crystal, symmetry, case, theory, result
GeSi₂N₄, R3m, -2.4% uniaxial strain along [1-100], CHGNet 0.3.0 (machine-learned potential), "strain energy per atom 5.369 meV atom⁻¹; uniaxial stress (+ tensile, − compressive) -7.869 GPa"
YGaN₂, P4̄m2, -0.75% uniaxial strain along [001], GGA-PBE, average electron effective mass 0.21 mₑ